First-principles data

r²SCAN+rVV10 gives CaMn2NbO6 (P1) a formation energy of -2.68 eV/atom. LDA+SOC gives Ru2Co2Al7 (C2/m) a density of states within about 0.4 eV of the Fermi level of 0.560 states/eV per atom. r2SCAN meta-GGA gives CoN2 (P2_1/c) (in the IrN2 lattice) a mean distance to the nearest neighbour of 1.532 Å and a mean distance from the Co site to its 6 nearest neighbours of 2.104 Å. HSE03 predicts that Co2AuAl4 (Imm2) has a volume of 13.6 Å³/atom.